{"formula": "RePd7", "sg": "No. 225", "xc": "r2SCAN meta-GGA", "density [g cm⁻³]": 13.05, "decomposition energy (negative if stable) [meV/atom]": 116, "cohesive energy per atom [eV atom⁻¹]": 4.42, "DOS at the Fermi level [per eV per atom]": 0.97}
{"formula": "LiBeN", "sg": "No. 14", "xc": "r2SCAN meta-GGA", "density [g cm⁻³]": 2.10, "decomposition energy (negative if stable) [meV/atom]": 46, "cohesive energy per atom [eV atom⁻¹]": 4.34}
{"formula": "Mg(OH)2·H2O", "sg": "No. 1", "xc": "r2SCAN+D3", "density [g cm⁻³]": 2.08, "decomposition energy (negative if stable) [meV/atom]": 35}
{"formula": "Zr2Fe3Al", "sg": "R-3m", "xc": "r2SCAN meta-GGA", "density [g cm⁻³]": 6.81, "decomposition energy (negative if stable) [meV/atom]": 15, "cohesive energy per atom [eV atom⁻¹]": 5.12, "DOS at the Fermi level [per eV per atom]": 0.78}
{"formula": "ScVSi", "sg": "No. 189", "xc": "r2SCAN meta-GGA", "density [g cm⁻³]": 4.11, "decomposition energy (negative if stable) [meV/atom]": 109, "cohesive energy per atom [eV atom⁻¹]": 5.03, "DOS at the Fermi level [per eV per atom]": 0.22}
{"formula": "Na2MnTiS4", "sg": "No. 10", "xc": "r2SCAN meta-GGA", "density [g cm⁻³]": 3.06, "cohesive energy per atom [eV atom⁻¹]": 4.14, "DOS at the Fermi level [per eV per atom]": 0.173}
{"formula": "Sc2NiSi", "sg": "Pmn21", "xc": "DFT (PBE)", "density [g cm⁻³]": 4.15, "decomposition energy (negative if stable) [meV/atom]": 50, "cohesive energy per atom [eV atom⁻¹]": 5.07, "DOS at the Fermi level [per eV per atom]": 0.36}
{"formula": "La2Cu2Cd", "sg": "P4/mbm", "xc": "DFT (PBE)", "density [g cm⁻³]": 7.00, "decomposition energy (negative if stable) [meV/atom]": 7, "cohesive energy per atom [eV atom⁻¹]": 3.52, "DOS at the Fermi level [per eV per atom]": 0.97}
{"formula": "Th2Rh3Si5", "sg": "Ibam", "xc": "r2SCAN meta-GGA", "density [g cm⁻³]": 8.82, "decomposition energy (negative if stable) [meV/atom]": -49, "cohesive energy per atom [eV atom⁻¹]": 6.19, "DOS at the Fermi level [per eV per atom]": 0.30}
{"formula": "Na3Pt4Ge4", "sg": "No. 217", "xc": "r2SCAN meta-GGA", "density [g cm⁻³]": 8.51, "cohesive energy per atom [eV atom⁻¹]": 4.31, "DOS at the Fermi level [per eV per atom]": 0.26}
{"formula": "ordered Sn0.5Ge0.5S", "sg": "No. 26", "xc": "r2SCAN meta-GGA", "density [g cm⁻³]": 4.49, "decomposition energy (negative if stable) [meV/atom]": 36, "cohesive energy per atom [eV atom⁻¹]": 3.63}
{"formula": "Ta3As2Te2", "sg": "No. 166", "xc": "r2SCAN+rVV10", "density [g cm⁻³]": 10.62, "cohesive energy per atom [eV atom⁻¹]": 5.63, "DOS at the Fermi level [per eV per atom]": 0.39}
{"formula": "Li2IrO4", "sg": "No. 13", "xc": "r2SCAN meta-GGA", "density [g cm⁻³]": 6.18, "decomposition energy (negative if stable) [meV/atom]": 47, "cohesive energy per atom [eV atom⁻¹]": 4.45}
{"formula": "NaSr2LaTe4", "sg": "No. 129", "xc": "r2SCAN meta-GGA", "density [g cm⁻³]": 4.86, "cohesive energy per atom [eV atom⁻¹]": 4.02}
{"formula": "KNbI3", "sg": "No. 12", "xc": "r2SCAN+rVV10", "density [g cm⁻³]": 5.01, "decomposition energy (negative if stable) [meV/atom]": 119, "cohesive energy per atom [eV atom⁻¹]": 3.33}
{"formula": "Th3PaAl4", "sg": "No. 6", "xc": "r2SCAN meta-GGA", "density [g cm⁻³]": 8.24, "cohesive energy per atom [eV atom⁻¹]": 5.07, "DOS at the Fermi level [per eV per atom]": 0.922}
{"formula": "LiSrAlF6", "sg": "No. 216", "xc": "DFT (PBE)", "density [g cm⁻³]": 3.45, "decomposition energy (negative if stable) [meV/atom]": 49, "cohesive energy per atom [eV atom⁻¹]": 5.04, "observed": "LiSrAlF6 (trigonal, P-31c): density 3.45 g/cm³ (300 K)"}
{"formula": "Lu2In", "sg": "No. 62", "xc": "r2SCAN meta-GGA", "density [g cm⁻³]": 9.79, "decomposition energy (negative if stable) [meV/atom]": 6, "cohesive energy per atom [eV atom⁻¹]": 4.09, "DOS at the Fermi level [per eV per atom]": 0.86}
{"formula": "WSeS", "sg": "No. 166", "xc": "r2SCAN+rVV10", "density [g cm⁻³]": 7.99, "cohesive energy per atom [eV atom⁻¹]": 5.46}
{"formula": "PdSnF8", "sg": "No. 139", "xc": "r2SCAN+rVV10", "density [g cm⁻³]": 3.06, "decomposition energy (negative if stable) [meV/atom]": 176, "cohesive energy per atom [eV atom⁻¹]": 3.36}
{"formula": "SrLaVTcO6", "sg": "No. 7", "xc": "r2SCAN+U", "density [g cm⁻³]": 6.39, "decomposition energy (negative if stable) [meV/atom]": 4}
{"formula": "GdPt2Ge2", "sg": "P4/nmm", "xc": "r2SCAN meta-GGA", "density [g cm⁻³]": 12.37, "decomposition energy (negative if stable) [meV/atom]": 15, "cohesive energy per atom [eV atom⁻¹]": 5.56, "DOS at the Fermi level [per eV per atom]": 0.48}
{"formula": "HfNiGa", "sg": "No. 187", "xc": "DFT (PBE)", "density [g cm⁻³]": 10.69, "cohesive energy per atom [eV atom⁻¹]": 5.13, "DOS at the Fermi level [per eV per atom]": 0.64}
{"formula": "Ca2MgS3", "sg": "P-3m1", "xc": "r2SCAN+rVV10", "density [g cm⁻³]": 2.65, "cohesive energy per atom [eV atom⁻¹]": 4.78}
{"formula": "BiZnO2I", "sg": "P4mm", "xc": "r2SCAN+rVV10", "density [g cm⁻³]": 7.06, "decomposition energy (negative if stable) [meV/atom]": 72, "cohesive energy per atom [eV atom⁻¹]": 3.50}
{"formula": "TlBaLuF6", "sg": "No. 174", "xc": "r2SCAN meta-GGA", "density [g cm⁻³]": 7.58, "decomposition energy (negative if stable) [meV/atom]": 51, "cohesive energy per atom [eV atom⁻¹]": 5.27}
{"formula": "BaHgO2", "sg": "No. 166", "xc": "r2SCAN+rVV10", "density [g cm⁻³]": 6.56, "decomposition energy (negative if stable) [meV/atom]": -130, "cohesive energy per atom [eV atom⁻¹]": 3.94}
{"formula": "LuNb3O6", "sg": "No. 148", "xc": "r2SCAN meta-GGA", "density [g cm⁻³]": 6.38, "cohesive energy per atom [eV atom⁻¹]": 6.92, "DOS at the Fermi level [per eV per atom]": 0.185}
{"formula": "Cs5HoTe4", "sg": "No. 59", "xc": "DFT (PBE)", "density [g cm⁻³]": 3.65, "decomposition energy (negative if stable) [meV/atom]": 30}
{"formula": "Be3CoO4", "sg": "No. 121", "xc": "r2SCAN+U", "density [g cm⁻³]": 3.90, "decomposition energy (negative if stable) [meV/atom]": 104}
{"formula": "NaLuS2", "sg": "No. 141", "xc": "r2SCAN meta-GGA", "density [g cm⁻³]": 5.16, "cohesive energy per atom [eV atom⁻¹]": 4.88}
{"formula": "EuO(OH)", "sg": "No. 166", "xc": "r2SCAN meta-GGA", "density [g cm⁻³]": 5.82, "cohesive energy per atom [eV atom⁻¹]": 4.91}